First-principles data

Formula	Space group	System	Theory	Remark	Result
AuCuGaAl	Cmme, no. 67	on the lattice of IrCuGaAl	DFT-r2SCAN	-	density of states within about 0.2 eV of the Fermi level 0.349 states/eV per atom
Ta$_{3}$CuZn$_{2}$	P4/mmm, no. 123	-	DFT-PBEsol	-	density of states within about 0.2 eV of the Fermi level 0.548 states/eV per atom
CaCu$_{4}$Cd	F$\bar{4}$3m, no. 216	on the lattice of CaCu4In	PBEsol+D3(BJ)	-	density of states within about 0.2 eV of the Fermi level 0.584 states/eV per atom
MoIrSi	Imma, no. 74	-	r2SCAN+SOC	-	density of states within about 0.2 eV of the Fermi level 0.522 states/eV per atom
Rh$_{2}$ZnGe	P4/mmm, no. 123	-	DFT-HSE06	-	density of states within about 0.2 eV of the Fermi level 0.292 states/eV per atom; mean Fermi velocity 5.625 10⁵ m/s; shear modulus (Hill average) 50.84 GPa; Young's modulus (Hill average) 140.5 GPa; elastic constant C11 285.6 GPa; elastic constant C12 177.4 GPa
TiSTe	P-6m2	-	DFT (LDA)	-	density of states within about 0.2 eV of the Fermi level 0.927 states/eV per atom; largest spin moment on one atom 0.000 μB; spin polarisation near the Fermi level 9.40 %
MoMn$_{2}$Al	Fm$\bar{3}$m, no. 225	-	PBEsol+SOC	doubtful	density of states within about 0.2 eV of the Fermi level 1.477 states/eV per atom; largest spin moment on one atom 2.522 μB; largest orbital moment on one atom, in size 0.027 μB
CaYIr$_{2}$Ga	Imm2, no. 44	-	OFR2	-	density of states within about 0.2 eV of the Fermi level 0.534 states/eV per atom
SnPt$_{2}$Se$_{6}$	P$\bar{3}$m1, no. 164	+1.5% biaxial strain in the (0001) plane, other dimensions held	HSE06+D3(BJ)	-	density of states within about 0.2 eV of the Fermi level 0.082 states/eV per atom; energy relative to the unstrained cell 6.813 meV/atom; mean in-plane stress, positive in tension 3.325 GPa
TiNbRu$_{2}$	P4/mmm, no. 123	+2.4% shear strain between [100] and [001]	AM05	-	density of states within about 0.2 eV of the Fermi level 0.996 states/eV per atom; mean Fermi velocity 3.279 10⁵ m/s; energy relative to the unstrained cell 2.430 meV/atom; shear stress 2.163 GPa
Sc4AlGa3	Cm	at 10 GPa	DFT (LDA)	-	density of states within about 0.2 eV of the Fermi level 1.029 states/eV per atom
W$_{3}$TiC$_{4}$	Amm2, no. 38	-	r2SCAN+SOC	-	density of states within about 0.2 eV of the Fermi level 0.538 states/eV per atom